According to r2SCAN, the titanium copper gallium germanide TiCuGaGe (P4/nmm, No. 129) has a shortest Cu–Ge distance of 2.52 angstrom, a shortest Ga–Ga distance of 2.61 angstrom and a shortest Ti–Ge distance of 2.65 angstrom. At the r2SCAN level, NaCuPu2O8 (P-1) shows a computed energy gap of 0.00 eV. According to r2SCAN, the Nb-Pd-Cu compound Nb3PdCu (I4mm, No. 107) has a niobium 4d occupation number per atom of 4.2, an occupied Nb 4d band center relative to the Fermi level of -2.02 eV, a palladium 4d occupation number per atom of 9.2, an occupied Pd 4d band center relative to the Fermi level of -3.54 eV, a copper 3d occupation number per atom of 9.7 and an occupied Cu 3d band center relative to the Fermi level of -3.11 eV. According to r2SCAN, the Ca-Sc-Pd compound CaSc2Pd3 (P4/mmm, No. 123) has a partial DOS of Ca 3d states at EF per eV and Ca atom of 0.45, a partial DOS of Sc 3d states at EF per eV and Sc atom of 0.71 and a partial DOS of Pd 4d states at EF per eV and Pd atom of 0.14. At the r2SCAN level, NaCaGeO4H (P2_1, No. 4) shows a mh* at 7° from [101] of 6.3 m_e, a m*h,b of 7.7 m_e and a mh* at 7° from [10−1] of 9.7 m_e. At the r2SCAN level, the calcium ruthenium rhodium arsenide CaRuRhAs2 (I-4m2, No. 119) shows a partial DOS of Ca 3d states at EF per eV and Ca atom of 0.32, a partial DOS of Ru 4d states at EF per eV and Ru atom of 0.49, a partial DOS of Rh 4d states at EF per eV and Rh atom of 0.28, a partial DOS of As 4s states at EF per eV and As atom of 0.037 and a partial DOS of As 4p states at EF per eV and As atom of 0.25. At the r2SCAN level, the La-Co-Ir compound La8CoIr2 (C2/m, No. 12) (remark: metallic, and in good metals electrons carry most of the heat) shows a B/G ratio of 2.67, a longitudinal elastic wave velocity (vl) of 2.91 km/s, a transverse wave speed cT of 1.45 km/s, an average sound velocity of 1.63 km/s, a TD of 152 K and a κ_min of 0.32 W/m-K. At the r2SCAN+U+rVV10 level, the thallium copper tin chloride TlCu2SnCl8 (P-1, No. 2) shows a thallium 6s occupation number per atom of 2.0, a band center ε_6s − E_VBM of occupied Tl states of -3.54 eV, a thallium 6p occupation number per atom of 0.7, a copper 3d occupation number per atom of 9.6, a band center ε_3d − E_VBM of occupied Cu states of -2.58 eV and a tin 5s occupation number per atom of 1.1. At the r2SCAN level, Mg3PdO8B2 (C2/m, No. 12) shows a m* of holes at 37° from the normal to (100) of 1.2 m_e, a m* of holes at 37° from the c-axis of 1.7 m_e and a m*h,b of 3.6 m_e. According to r2SCAN, LiBiMgF6 (P-31c) has a zz component of the Li electric-field-gradient tensor in its principal axis system of -0.022 ×10²¹ V/m², an electric field gradient asymmetry η at the lithium nucleus of 0.00, an absolute value of eQV_zz/h at the lithium nucleus of 0.021 MHz, a highest-frequency Li NQR line of 0.011 MHz, a zz component of the Bi electric-field-gradient tensor in its principal axis system of -6.47 ×10²¹ V/m² and an electric field gradient asymmetry η at the bismuth nucleus of 0.00. According to r2SCAN, Hf2Ga (I4/mcm) has a Bader partial charge averaged over Hf sites of 0.77 e and a Bader partial charge averaged over Ga sites of -1.55 e. According to r2SCAN+rVV10, Sr2SbO2Te2 (C2/m) has a visible light transmission (VLT) through a 10 nm film of 58 %, a spectral width of the hyperbolic regime of 0.63 eV and a mean ε2 over 800–2500 nm (interband only, no Drude term) of 0.71. At the r2SCAN level, the iron silicide Fe13Si3 (Amm2, No. 38) shows an average volume per atom of 11.6 Å3/atom. At the r2SCAN+rVV10 level, the rubidium magnesium gallium antimonide Rb2MgGaSb2 (Ibam, No. 72) shows a reflectivity at 450 nm of 32 %, a reflectivity at 550 nm of 38 %, a reflectivity at 633 nm of 41 % and a reflectivity at 650 nm of 40 %. According to r2SCAN shifted to the HSE06 gap, VMgTeO6 (P-31c, No. 163) has a no(589 nm) of 2.32 and a n (E ∥ c, λ = 589 nm) of 1.93. At the r2SCAN+rVV10 level, K3La3CeS8 (R-3m) shows a potassium 3p occupation number per atom of 6.0, a band center ε_3p − E_VBM of occupied K states of -12.29 eV, a lanthanum 5d occupation number per atom of 1.7, a lanthanum 4f occupation number per atom of 0.2, a band center ε_4f − E_VBM of occupied La states of -0.50 eV and a cerium 5d occupation number per atom of 2.1. At the r2SCAN+rVV10 level, C6H9Br2IN2 (P-1, No. 2) shows a computed minimum direct band gap of 2.33 eV and a computed band gap with SOC of 2.14 eV. At the r2SCAN level, the Ca-Y-Pt compound Ca2YPt3 (Cmmm, No. 65) shows a single-crystal elastic constant C44 of 36.5 GPa, a single-crystal elastic constant C55 of 36.7 GPa and a single-crystal elastic constant C66 of 33.2 GPa. According to r2SCAN, the Y-In compound Y5In (Cmmm, No. 65) has a density of electronic states at εF of 1.02 per eV per atom. According to r2SCAN, the Ba-Pt-Zn-In compound Ba2Pt4Zn3In (P-4m2, No. 115) has a Bader partial charge averaged over Ba sites of 1.31 e, a Bader partial charge averaged over Pt sites of -1.07 e, a Bader partial charge averaged over Zn sites of 0.36 e and a Bader partial charge averaged over In sites of 0.57 e. According to r2SCAN, the Sc-Ir-Ag compound Sc3IrAg (Cmcm, No. 63) has a scandium 3d occupation number per atom of 1.9, an occupied Sc 3d band center relative to the Fermi level of -1.81 eV, an iridium 5d occupation number per atom of 8.2, an occupied Ir 5d band center relative to the Fermi level of -2.78 eV, a silver 4d occupation number per atom of 9.7 and an occupied Ag 4d band center relative to the Fermi level of -5.71 eV. According to r2SCAN, Sr6Ge5N2 (Pmmn) (remark: metallic, and in good metals electrons carry most of the heat) has a B/G ratio of 1.44, a longitudinal elastic wave velocity (vl) of 4.51 km/s, a transverse wave speed cT of 2.71 km/s, an average sound velocity of 3.00 km/s, a TD of 304 K and a κ_min of 0.64 W/m-K. At the HSE06 level, LaSbSe (Imm2, No. 44) shows a computed band gap with SOC of 0.00 eV. At the r2SCAN+rVV10 level, C14H12CoN4O5 (C2/m, No. 12) shows a nitrogen 2p occupation number per atom of 3.1, a band center ε_2p − E_VBM of occupied N states of -6.08 eV, a hydrogen 1s occupation number per atom of 0.6 and a band center ε_1s − E_VBM of occupied H states of -7.52 eV.